DFT results

rev-vdW-DF2 gives Al(CH3CH(CH2)CH3)2 adsorbed on Al/Co-terminated CoAl(110) a nearest surface Co distance from adsorbate Al of 2.34 Å, an Al–C bond length in the adsorbate of 2.00 Å, a maximum C-C bond length within the adsorbate of 1.53 Å and a C–H bond length in the adsorbate of 1.15 Å.